Formula  Method  Remark  Reaction energy E_rxn, non-interacting separate adsorbates [eV]
reaction Ti(CH3CH(CH3)O)3(NH2)* → Ti(CH3CH(CH3)O)2(NH2)* + CH3CH(CH3)O* on N/Ti-terminated TiN(100)  optB88-vdW//rev-vdW-DF2  this method puts whole depositions too far uphill  1.42